Calculated properties

1. Zn4TiSiO8 (F-43m, no. 216): HSE06 theoretical band-gap energy 4.47 eV
2. permingeatite (Cu3SbSe4), Sn replacing Sb, 1 in 4: PBEsol ΔE_sub -0.90 eV
3. MgCuAl2 (Cmcm, no. 63), (001)-oriented surface, 10.6 Å film: r2SCAN density of states within about 0.2 eV of the Fermi energy 0.388 states/eV per atom
4. SrZnOS (Cmcm): PBEsol K0 74 GPa
5. Ca3PI3 (I4132, no. 214), neutral missing P atom, 28-atom cell: PBEsol theoretical largest energy gap near the Fermi level 1.159 eV, theoretical electronic gap between occupied and empty levels 0.000 eV
6. TiSiC2 (P3m1, no. 156), (11-20)-oriented surface, 4.8 Å film: HSE06 theoretical band-gap energy 0.49 eV
7. TaNbWC3 (I4mm, no. 107): r2SCAN density of states within about 0.4 eV of the Fermi energy 0.349 states/eV per atom
8. GaAl2N2As (I-4m2, no. 119): PET-OMat-S (machine-learned potential) elastic constant C44 80.98 GPa, ν_VRH 0.304, theoretical Vickers hardness (Hv, empirical model) 8.118 GPa, polycrystalline longitudinal elastic wave velocity vl 6.628 km/s, isotropic aggregate VS 3.519 km/s, ΘD (elastic) 480.7 K
9. Al3As2Sb (P3m1, no. 156), neutral missing Al atom (site 3 of 6), 48-atom cell: PBEsol mean outward NN displacement Δr around the defect -0.249 Å, largest atomic shift in the host crystal 0.653 Å
10. Al2B3N5 (Cm, no. 8), neutral missing N atom (site 5 of 5), 30-atom cell, from the pure elements: r2SCAN+rVV10 (remark: doubtful: it includes the strain energy of another functional's geometry) E_f 6.64 eV
11. cubic scandium dodecaboride, (001)-oriented surface, 3.7 Å film: PW91 vacuum work function 5.90 eV
12. ordered Ga0.5Al0.5N (R3m, no. 160), (11-20)-oriented surface, 7.8 Å film: PBEsol nearest-neighbor distance averaged over all atoms 1.858 Å, film thickness t from the outermost nuclear positions 6.409 Å, separation of the closest pair of atoms 1.793 Å